Simulation summary

At the PBEsol level, the indium gallium aluminum oxide In2GaAlO6 (space group Cm, monoclinic) (applied [001]–[010] shear of +2.25%) shows a strain energy per atom of 0.606 meV atom⁻¹ and a τ of 0.753 GPa. At the CHGNet 0.3.0 (machine-learned potential) level, CoRu3Si4 (space group Pm) (+1.5% uniaxial strain along [100]) shows a strain energy per atom of 0.717 meV atom⁻¹ and a tension-positive uniaxial stress of 0.981 GPa. According to MACE-MPA-0 (machine-learned potential), A-type lanthanum oxide (+0.75% [1-100] uniaxial strain) has a strain energy per atom of 0.158 meV atom⁻¹ and a tension-positive uniaxial stress of 0.407 GPa. At the rigid-ion Morse (force field) level, monoclinic zirconia (+1% [010] uniaxial strain) shows a strain energy per atom of 1.139 meV atom⁻¹ and a tension-positive uniaxial stress of 3.181 GPa. At the PET-OMAD-S (machine-learned potential) level, cubic lead fluoride ((111) plane strained biaxially by +3%) shows a strain energy per atom of 7.698 meV atom⁻¹ and a mean in-plane normal stress in the tension-positive convention of 2.461 GPa. According to PBE+D3(BJ), the sodium silver selenide NaAgSe (space group P4/nmm, tetragonal) ((001) plane strained biaxially by -1.5%) has a strain energy per atom of 2.279 meV atom⁻¹ and a mean in-plane normal stress in the tension-positive convention of -1.176 GPa. At the MACE-MPA-0 (machine-learned potential) level, Ni2GeSi (space group Pmm2) (+1.6% uniaxial strain along [001]) shows a strain energy per atom of 2.763 meV atom⁻¹ and a tension-positive uniaxial stress of 4.346 GPa. According to LDA, SrNbSbS6 (space group P312) (-3% uniaxial strain along [0001]) has a strain energy per atom of 2.278 meV atom⁻¹ and a tension-positive uniaxial stress of -0.897 GPa. According to EAM (force field), L12 Fe3Ni ((111) plane strained biaxially by -2.4%) has a strain energy per atom of 23.07 meV atom⁻¹ and a mean in-plane normal stress in the tension-positive convention of -16.28 GPa. At the PET-OMAD-S+D3(BJ) (machine-learned potential) level, MoSTe (space group R3m, rhombohedral) ((0001) plane strained biaxially by +3%) shows a strain energy per atom of 23.92 meV atom⁻¹ and a mean in-plane normal stress in the tension-positive convention of 6.315 GPa. At the rigid-ion Morse (force field) level, Mg3ZnSi2O8 (space group R-3m) (+2.4% biaxial strain in the (0001) plane, other dimensions held) shows a strain energy per atom of 14.21 meV atom⁻¹ and a mean in-plane normal stress in the tension-positive convention of 9.270 GPa. At the PBEsol level, the gallium aluminum oxide GaAl3O6 (space group Pm, monoclinic) ((001) plane strained biaxially by +1.6%) shows a strain energy per atom of 7.328 meV atom⁻¹ and a mean in-plane normal stress in the tension-positive convention of 7.845 GPa. According to PBEsol, In4GaPAs4 (space group R3m, rhombohedral) (+1.2% [0001] uniaxial strain) has a strain energy per atom of 1.141 meV atom⁻¹ and a tension-positive uniaxial stress of 1.178 GPa. At the GFN1-xTB (tight binding) level, the indium gallium aluminum phosphide In4GaAl2P7 (space group R3m, rhombohedral) (uniaxially strained by -3% along [0001], zero transverse strain) shows a strain energy per atom of 8.528 meV atom⁻¹ and a tension-positive uniaxial stress of -3.783 GPa. According to SevenNet-0+D3(BJ) (machine-learned potential), the mercury zinc oxide HgZn2O3 (space group R3, rhombohedral) ((0001) plane strained biaxially by +1.2%) has a strain energy per atom of 1.747 meV atom⁻¹ and a mean in-plane normal stress in the tension-positive convention of 1.662 GPa. According to GFN1-xTB (tight binding), a two-dimensional crystal of molybdenum tungsten sulfide MoWS4 (+6% in-plane biaxial strain) has a strain energy per atom of 75.17 meV atom⁻¹ and an average in-plane stress (tensile positive) of 5.935 N/m.